First-principles data

ScMn2Ga5 (#139), spins antiparallel between neighbouring (101) planes by DFT (PBEsol) => total magnetic moment per atom 0.00 μB/atom
PuGe3 (#221) by PBEsol+SOC (remark: not the ground state) => total magnetic moment per atom 1.00 μB/atom
WCr2PtC (#123), (001) biaxial strain, ε_∥ = +1%, ε_⊥ = 0 by r2SCAN+rVV10 => total magnetic moment per atom 0.00 μB/atom
FeZn2 (#139), parallel spin configuration by DFT-LDA => total magnetic moment per atom 0.77 μB/atom
MnFe8Ni3 (#47), under 7.5 GPa pressure by DFT (PBEsol) => total magnetic moment per atom 2.03 μB/atom
Mn3Co3Ni2 (#71) by DFT (PBEsol) (remark: doubtful) => total magnetic moment per atom 1.55 μB/atom
UCo3 (#166), (0001) biaxial strain, ε_∥ = +4.5%, ε_⊥ = 0 by PBEsol+SOC (remark: doubtful) => total magnetic moment per atom 0.14 μB/atom
cubic Laves phase YCo2 (#227), biaxially strained by +0.8% in the (111) plane by mBEEF => total magnetic moment per atom 0.60 μB/atom [experiment: unstrained YCo2 (amorphous): saturation moment per atom = 1.07 μB (approximate, moment per Co atom)]
Ru7Si2O12 (#15), with the lattice vectors of Fe7Si2O12 by r2SCAN meta-GGA => total magnetic moment per atom 0.24 μB/atom
ordered MnGa0.25Al0.75 (#47), spins antiparallel between neighbouring (010) planes by MVS => total magnetic moment per atom 0.00 μB/atom
MnFeAu4Zn2 (#123) by DFT-LDA => total magnetic moment per atom 0.87 μB/atom
MnCoSi (I4mm) by PBEsol+SOC => total magnetic moment per atom 0.74 μB/atom